When Ga2Al3N5 (Imm2) is calculated with DFT-PBEsol, the bulk modulus is 197 GPa. When a (110)-oriented surface of tetragonal CaZn2Al2 (#129) (4.1 Å thick film) is calculated with DFT (LDA), the density of states within about 0.2 eV of the Fermi level is 0.570 states/eV per atom. We ran hybrid DFT (HSE06) on a (10-10)-oriented surface of hexagonal LuCuAl (#189) (6.0 Å thick film) (remark: doubtful: it includes the strain energy of another functional's geometry) and found that its surface energy is 1.65 J/m². When a (11-20)-oriented surface of trigonal indium(I) selenide (In2Se) (#164) (8.1 Å thick film) is calculated with DFT (r2SCAN), the mean distance to the nearest neighbour is 2.828 Å, the distance between the film's outermost nuclei is 6.286 Å and the shortest distance between two atoms is 2.793 Å. We ran PBEsol+U on a two-dimensional crystal of tetragonal FeWO4Cl (#129) (number of layers: 2) (remark: not the ground state) and found that its ionization energy is 8.23 eV. When a Cd dopant on a Zn site (CdZn) in orthorhombic La4Pt3Zn (#25) (1-in-4 replacement) is calculated with DFT-PBEsol, the substitution energy is 0.21 eV. When monoclinic Ta3MoAs3P (#8) is calculated with hybrid DFT (HSE06), the density of states within about 0.2 eV of the Fermi level is 0.314 states/eV per atom. We ran AM05 on a neutral vanadium-on-Cr antisite defect (14-fold site) in tetragonal V2Cr3 (#139) (supercell of 25 atoms) and found that its density of states within about 0.4 eV of the Fermi level is 0.870 states/eV per atom. We ran PET-OMAD-S (machine-learned potential) on orthorhombic ordered Si0.5Ge0.25Sn0.25 (#40) and found that its shear modulus (Hill average) is 31.38 GPa, its Young's modulus (Hill average) is 80.81 GPa, its Poisson's ratio (Hill average) is 0.288, its Vickers hardness (empirical estimate) is 4.738 GPa, its longitudinal speed of sound in a polycrystal is 4.947 km/s and its transverse speed of sound in a polycrystal is 2.701 km/s. When a neutral Sc vacancy (6-fold site) in YSc4CuS8 (R3m) (28-atom cell, from the pure elements) is calculated with PET-OMat-S (machine-learned potential), the formation energy is 7.45 eV. We ran DFT (r2SCAN) on orthorhombic HfSc2Pt2Ag3 (#38) and found that its density is 10.81 g/cm³, its mean distance to the nearest neighbour is 2.766 Å, its lattice constant a is 3.260 Å, its lattice constant b is 12.64 Å, its lattice constant c is 7.323 Å and its mean distance from Sc to its 12 nearest neighbours is 3.008 Å. When NaCuHgGeS4 (C2) is calculated with hybrid DFT (HSE06), the energy of mixing from Na2HgGeS4 and Cu2HgGeS4 in the I-42m structure is 19.12 meV/atom. We ran AM05 on L12 Fe3Ga and found that its density of states within about 0.4 eV of the Fermi level is 0.683 states/eV per atom, its spin polarisation near the Fermi level is -34.70 % and its largest spin moment on one atom is 2.355 μB. In experiments on Fe3Ga (Fm-3m), the ordered moment is 2.18 μB (for Fe, 298 K, site D). We ran HISS on a (111)-oriented surface of cubic Co8N (#225) (4.1 Å thick film) and found that its theoretical band gap is 0.00 eV. When a neutral Ga-on-Fe antisite defect (GaFe) (site 3 of 3) in tetragonal Fe3Co4Ga (#123) (supercell of 32 atoms) is calculated with r2SCAN+rVV10, the density of states within about 0.4 eV of the Fermi level is 0.291 states/eV per atom, the spin polarisation near the Fermi level is 10.84 %, the net spin moment of the cell is 54.95 μB and the largest spin moment on one atom is 3.046 μB. We ran DFT-PBEsol on rhombohedral BaMgS2O8 (#148) and found that its bulk modulus is 56 GPa.